Calculated properties

- SnSSe [Cm, monoclinic], isolated sheet, 1L: r2SCAN+D3(BJ) average nearest-neighbour interatomic distance 2.615 Å, thickness excluding van der Waals radii 3.270 Å, a 3.741 Å, b-axis length 19.39 Å
- Bi2OSe2 [P4/nmm], (100) surface, 8.1 Å film: DFT-PBE electron affinity 4.4 eV
- Au (110) surface, slab thickness = 8.7 Å: EAM (force field) surface energy γ 1.0 J/m2 [experiment: Au (fcc, Fm-3m): mean surface energy = 1.4 J/m²]
- MgZn2Te3 [Cm], neutral Te vacancy (site 1 of 6), 36-atom cell, from the pure elements: r2SCAN+D3(BJ) (remark: doubtful: it includes the strain energy of another functional's geometry) defect formation energy 3.7 eV
- MgYRu (010) surface [Cmcm, orthorhombic], slab thickness = 13.6 Å: DFT-PBEsol surface energy γ 1.5 J/m2
- α-Sr2VO4 [I4/mmm], (001) surface, 6.4 Å film: SevenNet-0 (machine-learned potential) surface energy γ 0.6 J/m2
- MgRh, (110) slab, around 11 angstroms thick, outermost rhodium swapped out for gold: PBE+SOC work function 4.1 eV
- theta-TaN [P-6m2], (11-20) surface, 8.8 Å film: DFT-PBE (remark: doubtful: it includes the strain energy of another functional's geometry) surface energy γ 3.3 J/m2
- tetragonal CsO2 [I4/mmm], (001) surface, 7.1 Å film: DFT-PBEsol work function 4.0 eV
- HfGeO4 [I41/a, tetragonal], V_Ge^0, pure-element reservoirs, 24-atom supercell: DFT-PBEsol (remark: doubtful: it includes the strain energy of another functional's geometry) defect formation energy 10.7 eV
- Ba4Nb2O9 [P63/m, hexagonal], Hf_Nb, substitution level 1/4: DFT-PBEsol total magnetic moment per cell 1 μ_B, maximum local spin moment 0.120 μ_B
- zinc blende GaN (110) surface [F-43m, cubic], slab thickness = 11.3 Å: DFT-PBE electron affinity 4.3 eV [experiment: GaN (P63mc): electron affinity = 4.1 eV (n-type)]
- InP (110) surface, slab thickness = 10.5 Å: DFT-PBE average nearest-neighbour interatomic distance 2.556 Å, separation of the film's two opposite outermost atomic planes 8.866 Å, shortest interatomic distance 2.534 Å
- α-SnO, isolated sheet, 3-layer stack: DFT (LDA) IP 4.3 eV [experiment: SnO (P4/nmm): ionisation energy = 4.65 eV (film, p-type, measured in air, photoelectron spectroscopy in air)]
- Si (110) surface [Ia-3, cubic], H-capped slab of thickness 14.1 Å: RPBE electron affinity 4.2 eV
- La4Pt4Bi3Sb [P-43m, cubic]: DFT-PBEsol Voigt–Reuss–Hill shear modulus 35.74 GPa, aggregate Young's modulus Y (VRH) 94.74 GPa, Γ-point frequency of the computational cell's topmost phonon branch 159.0 cm^-1, energy of mixing ΔE_mix (reference states: LaPtBi and LaPtSb, both in space group F-43m) 0.094 meV atom⁻¹, ν (Hill average) 0.326, longitudinal acoustic velocity (polycrystalline average) 3.574 km/s